First-principles data

Formula; Space group; Case; Method; Remark; Result; measured
phosphorus-doped oxide (PSG) with 1 P per 8 Si (Si₃₂P₄O₇₄ cell); -; reaction P-O + H2O → P-OH + H-O of one molecule with one P-O bond, at one 1.54 Å bond picked as typical, with the attacked P bonded to 4 O, and the leaving O to 1 P and 1 Si at an angle of 157° to the bond; r2SCAN+rVV10; the glass is a bond-switching model; change in zero-point energy on reaction (from the free molecule and the empty glass) 0.12 eV; -
bare Co(0001) surface; -; "reaction [C5H7O2]* + HfCl4 → Cl* + [C5H7O2]HfCl3* at a full inhibitor layer of acetylacetone (enol) (bound by Hacac → C5H7O2* + ½ H2; 2.7 per nm²), less one molecule per cell,, 1.47 nm² cell"; r2SCAN+rVV10; "not checked against measurements; a higher saddle may lie on the way; from a constrained structure, not a true saddle"; "TS energy relative to separated reactants -2.13 eV; ΔE‡ (from the adsorbed state) 0.32 eV"; -
chlorine-passivated Si₀.₅Ge₀.₅(100)-(2×1) surface with a single Cl on every dimer atom; -; reaction B2H6 → B2H5* + H*, 1.22 nm² cell; ωB97M-V//r2SCAN+rVV10; "r2SCAN+rVV10 missed its lab check on barriers; a lower path may exist; one random arrangement of the alloy"; "ΔE‡ (from the adsorbed state) 2.21 eV; TS energy relative to separated reactants 2.00 eV"; -
beta-Si₃N₄; -; complex of a B-on-Si substitution and a vacant N site (B_Si–Va_N), charge +1, spin 1/2, on the N site with 3 Si at a mean 1.73 Å, about Cs symmetry, nucleus: N with 3 Si at 1.70 to 1.75 Å, 1.7 Å from the atom with the most spin, mean of 2 alike; PBEsol on HSE06 geometries; this charge is never the stable one; "¹⁴N Fermi contact hyperfine constant 6.03 MHz; ¹⁴N anisotropic hyperfine constant b (A∥ = a + 2b) 1.91 MHz; quadrupolar coupling constant C_Q for nitrogen-14 -2.12 MHz; ∫(ρ↑ − ρ↓) dV over the atom's Voronoi cell 0.037 electrons"; -
NiSi; #62; freestanding 2.34 nm (010) film, 14 atomic layers; r2SCAN meta-GGA; -; "relaxed d_1,2 (top layer = 1) 1.570 Å; relaxed d_2,3 (top layer = 1) 1.671 Å; relaxed d_3,4 (top layer = 1) 1.661 Å"; -
Ru; #194; free-standing wire, 0.86 nm across and running along [101̄0],, 20 atoms per repeat; RPBE on rescaled r2SCAN geometries; functionals differ widely on its moments; Fermi-level DOS per atom 1.64 states/(eV atom); -
(001) face of bare monoclinic HfO₂; -; ordered monolayer of the amine C10H6F17N (R-NH2 → RNH2*, R = 1H,1H,2H,2H-perfluorodecyl), 1.9 molecules per nm², 1 per cell; rev-vdW-DF2; not checked against measurements; "monolayer formation energy per molecule from the uncoated substrate and the vapor (negative values favorable) -2.17 eV; energy change per unit area on reaction of the gas with the uncoated surface (negative if energy is released) -4.1 eV/nm²"; -
monoclinic HfO₂ of space group P21/c doped with Y (3.12% of cation sites) and Sc (3.12% of cation sites), compensated by vacancies on 1.56% of O sites; -; stress-free, one quasi-random Hf30YScO63 cell; DFT-LDA; not checked against measurements; "pseudocubic lattice parameter, shortest axis 5.064 Å; middle pseudocubic lattice parameter 5.146 Å; longest pseudocubic lattice parameter 5.218 Å"; -
In-Ga-Zn oxide (amorphous, 1:4:1 metal atomic ratio); -; "Ga atom (neighbours O at 1.83, 1.96, 1.98 and 2.05 Å; H at 1.67 Å; nearest metal Zn at 2.99 Å; 1.67 Å from the defect) at an O vacancy holding one H (charge -1; as H on metal; the missing O was bonded to 3 Ga; nearest metals Ga at 1.8 Å, Ga at 2.0 Å, Ga at 2.3 Å, In at 2.8 Å and Ga at 2.9 Å)"; r2SCAN meta-GGA; "not checked against measurements; a learned potential made the glass; metals trap two of the electrons, and in HSE06 such forms are almost never as stable as charge +1; includes a lasting rearrangement of the glass; without the cell's charged background, about 0.2 eV higher per unit of positive charge; with the core hole its sign may differ"; "initial-state ΔBE(Ga 1s) vs. the Ga mean in the defect-free film 0.61 eV; initial-state chemical shift of the Ga 1s XPS binding energy from the same atom's defect-free value 0.41 eV"; -
the reaction Si2H6* → 2 SiH3* on Mo(110) precovered with 8.0 O per nm²; -; 1.12 nm² cell; rev-vdW-DF2; "this method missed its lab check on clean surfaces' barriers; the layer rearranges into a higher form than its reference, and a lower one may exist; an adsorbate has partly split; an adsorbed state may be short-lived; it may split as it lands"; transition-state energy relative to the adsorbed reactant 0.55 eV; -
methylated a-SiO₂ representing SiOCH, with surface densities of 2.8 nm⁻² for Si-CH₃ and 1.4 nm⁻² for OH; -; reaction O-H* + Si(nPr)(OMe)3 → O-Si(nPr)(OMe)2* + MeOH (Si(nPr)(OMe)3 = trimethoxy(propyl)silane), 1.45 nm² cell, gas at 10 Pa; transition-state theory on optB88-vdW//r2SCAN+rVV10; "r2SCAN+rVV10 missed its lab check on sticking probabilities; one patch of a glass that a learned potential made; the saddle covers only part of the step; the slab may have a lower form"; "lg(r_net / s⁻¹) per site, competing pathways excluded, T = 150 °C -5.0; lg(r_net / s⁻¹) per site, competing pathways excluded, T = 250 °C -5.0; lg(r_net / s⁻¹) per site, competing pathways excluded, T = 350 °C -5.0; lg(r_net / s⁻¹) per site, competing pathways excluded, T = 450 °C -4.9"; -
fluorinated α-Al₂O₃(0001) (15.3 bridging F/nm²) with adsorbed H₂; -; coverage 0.73 per nm², intact; r2SCAN+rVV10; -; "net atoms-in-molecules (Bader) charge on the adsorbate 0.01 e; E_vac(after adsorption) − E_vac(before adsorption) -0.01 eV"; -
amorphous InGaZnO₄ generated with a cooling rate of 270 K/ps; -; "Zn atom (neighbours O at 1.90, 2.01 and 2.06 Å; nearest metal Ga at 2.78 Å; 1.9 Å from the defect) at an O vacancy (charge +1; the missing O was bonded to 1 In and 3 Zn; nearest metals In at 1.6 Å, Zn at 1.9 Å, Zn at 2.3 Å, Zn at 2.4 Å and Ga at 3.6 Å)"; LAK on r2SCAN geometries; "a learned potential made the glass; this form is never the stable one in HSE06"; "N_s↑ − N_s↓ in the atom's PAW sphere 0.031 electrons; p-projected spin density integrated over the atomic PAW sphere 0.034 electrons; d-projected spin population within the atomic PAW sphere 0.007 electrons"; -
BeO; Fm-3m; -; G0W0@PBEsol on r2SCAN+rVV10 geometries; "not checked against measurements; the rock-salt cell is probably only metastable; the structure is a saddle, not a minimum"; computed VBM–CBM gap 11.27 eV; BeO (P63mc): band gap 10.6 eV
transition state 3 for aqueous-phase rupture of the Si–N bond by HF in a Si(NH₂)₂F-NHSiH₃ cluster representing silicon nitride; -; "4 further explicit waters, etchant at 1 mol/L, associative path; at this point: 2 H transfers"; ωB97M-V/SMD//B3LYP-D4; -; "Si-N Wiberg bond order (bond to the leaving group) 0.61; IAO charge on the central Si atom 1.83 e; IAO atomic charge on the departing N atom -1.17 e"; -
CH₃CH₂CHCH₂ adsorbed on the Ir(111) surface; -; -; detailed balance with unit sticking on rev-vdW-DF2; this method missed its lab check on binding energies; "log₁₀ of the desorption rate coefficient in s⁻¹ at 200 °C 3.2; log₁₀ of the desorption rate coefficient in s⁻¹ at 300 °C 5.7; log₁₀ of the desorption rate coefficient in s⁻¹ at 400 °C 7.5"; -
Pd2Si; P-62m; free-standing 0.58 nm diameter [2-1-10] nanowire, 12 atoms per repeat, as Pd8Si4, 300 K, current along the wire; RPBE on rescaled r2SCAN geometries; "not checked against measurements; partly reconstructed from the ideal cut"; "ballistic Landauer conductance at μ − E_F = -0.2 eV 1.13 G₀; ballistic Landauer conductance at μ − E_F = -0.1 eV 1.57 G₀; ballistic Landauer conductance at μ − E_F = +0.1 eV 1.39 G₀; ballistic Landauer conductance at μ − E_F = +0.2 eV 1.11 G₀"; -
cubic InAs; #216; B-on-As substitution (B_As), charge -2, no free-carrier scattering, 1e20 defects/cm³; r2SCAN + T-matrix and Boltzmann transport; "this method missed its lab check on dopants that give free carriers; the defect's scattering is probably a little low; the host's gap nearly or wholly closes in this functional"; "lattice thermal conductivity reduction at 300 K 26 %; excess thermal resistivity at 300 K 14 m K/kW"; -
gas-phase negative ion formation via e⁻ + NiBr₂ → NiBr + Br⁻; -; -; PBE0-D3(BJ)//ωB97X-D3(BJ); not checked against measurements; thermochemical threshold at 0 K 0.02 eV; -
bare TiN(100); -; "Mo(C6H6)2 adsorbed on a full inhibitor layer of acetylacetone (enol) (bound by Hacac → C5H7O2* + ½ H2; 3.4 per nm²), less one molecule per cell,, 1.78 nm² cell"; transition-state theory on r2SCAN+rVV10; "not checked against measurements; a structure isn't fully relaxed; its electronic state is in doubt; with estimated vibrations"; "Arrhenius parameter E_a of molecular desorption at 250 °C 0.41 eV; log10 of the pre-exponential factor for molecular desorption in s⁻¹ at 250 °C 16.4; log10 k_des (k_des in s⁻¹) for desorption of the intact molecule at 150 °C 11.5; log10 k_des (k_des in s⁻¹) for desorption of the intact molecule at 250 °C 12.4; log10 k_des (k_des in s⁻¹) for desorption of the intact molecule at 350 °C 13.1"; -
Ruddlesden-Popper Sr4Ti3O10 with 2 Al for Ti and 1 O vacancy in 2 formula units; -; lowest arrangement found, stress-free, space group Amm2, the ideal Ruddlesden-Popper cell's axes a ≤ b, single domain at 0 K and fixed strain; r2SCAN+rVV10 with PBEsol's Born charges and ε∞; this method missed its lab check; "large-signal ε_r (E ∥ b, ±1 MV/cm) 44.7; field-induced polarization along b at 1 MV/cm 3.87 μC cm⁻²; energy storage density at 1 MV/cm along b 1.91 J/cm³"; -
AlIr; #221; Ru-on-Al substitution (Ru_Al); PBEsol + defect scattering theory; "not checked against measurements; may not be converged with the cell's size; spin-orbit coupling would change it"; dilute-limit defect resistivity per at.% 35.3 μΩ cm per at.%; -
wurtzite GaN with 25% Sc on the cation sublattice, the Sc atoms filling neighboring basal planes in turn; -; stress-free, Ga36Sc12N48 cell, single domain; DFT-LDA; the same calculation in r2SCAN+rVV10 missed its lab check; "piezoelectric coefficient d33 3.9 pm/V; piezoelectric coefficient d31 -1.8 pm/V; piezoelectric coefficient d15 -8.2 pm/V; thin-film piezoelectric coefficient d33,f along c, substrate-clamped 2.62 pm/V"; -
AlH3(NEtMe2) adsorbed on bare Cu(111); -; coverage 1.14 per nm², intact; rev-vdW-DF2; "the same calculation in r2SCAN+rVV10 missed its lab check; at best metastable, as a reacted form is lower in r2SCAN+rVV10"; E_ads (negative for stable adsorption) -1.60 eV; -
one niobium atom on an unsupported, defect-free monolayer of GaSe; -; -; r2SCAN+rVV10; this method missed its lab check; "maximum binding energy over all sites, relative to the free atom (positive = bound) 3.67 eV; adsorption energy at the most stable site relative to bulk Nb, negative if more stable than the bulk 3.09 eV"; -
gaseous GeH3I; -; -; ωB97X-D3(BJ); -; total dipole moment 1.60 D; -
(2×1) Si(100) with H on every dimer atom, one each; -; etch step (*Si)2(*SiH)SiF + H2O(g) → (*Si)(*SiH)SiF(OH) + *SiH (H2O breaking the Si-Si back bond), 1.18 nm² cell; transition-state theory on ωB97M-V//r2SCAN+rVV10; r2SCAN+rVV10 missed its lab check on barriers; "lg(r/s⁻¹) per free surface site at 25 °C, starting from the gas at a pressure of 1 Torr -16.7; lg(r/s⁻¹) per free surface site at 250 °C, starting from the gas at a pressure of 1 Torr -8.6; lg(r/s⁻¹) per free surface site at 600 °C, starting from the gas at a pressure of 1 Torr -4.1; lg(k/s⁻¹) at 25 °C, reactant already adsorbed -12.7; lg(k/s⁻¹) at 250 °C, reactant already adsorbed -2.4; lg(k/s⁻¹) at 600 °C, reactant already adsorbed 3.1"; -
the reaction CCHCHC(C)CHC* → CCHCHCCHC* + C* on Rh(111); -; -; r2SCAN+rVV10//rev-vdW-DF2; "not checked against measurements; the slab's lower magnetic state isn't used"; energy change of the surface reaction, each species adsorbed on its own -0.02 eV; -
heavily boron-doped ZnO (P63mc, 6.25% of the zinc replaced, 2.6×10²¹ dopant atoms/cm³); -; periodic array of neutral dopants, at the undoped r2SCAN lattice, no spin-orbit coupling; LAK on r2SCAN geometries; not checked against measurements; "VBM shift upon doping, with host-core alignment -0.065 eV; valence-band-edge spectral weight after doping 71 %; B character of the VBM 0.0 %; conduction-band shift ΔE_c relative to the undoped crystal, aligned at the host cores -0.273 eV; Bloch character retained by the conduction band edge 90 %; boron character of the conduction band edge 2.7 %"; -
BN; F-43m; Hf on B's site, charge +1, no free-carrier scattering, 1e20 defects/cm³, 300 K, relaxation-time approximation; PBEsol (partly with r2SCAN force constants) + T-matrix and Boltzmann transport; "the same calculation in r2SCAN missed its lab check on dopants that give free carriers; the defect's scattering is probably a little low; from a small supercell, whose images affect the defect strongly"; "phonon frequency f_50 at 50% of the accumulated κ_ph 13 THz; phonon MFP at 50% thermal conductivity accumulation 65 nm"; -
net reaction Ni(CO)₄(g) + Si₂H₆(g) = NiSi₂(s) + 4CO(g) + 3H₂(g); -; -; RPBE//rev-vdW-DF2; this method missed its lab check, putting depositions too far uphill; "E_elec(products) − E_elec(reactants) 1.58 eV; Gibbs reaction energy at 200 °C, all gases at 1 bar each -1.57 eV; Gibbs reaction energy at 300 °C, all gases at 1 bar each -2.17 eV; Gibbs reaction energy at 400 °C, all gases at 1 bar each -2.76 eV"; -
YAl; Pm-3m; -; PBEsol + Boltzmann transport with electron-phonon scattering; "the same calculation in r2SCAN missed its lab check; the phonons aren't converged"; "intrinsic (phonon-limited) resistivity ρ at 295 K 20.7 μΩ-cm; λ_mfp at 295 K, from ρλ/ρ_e-ph 11.2 nm"; -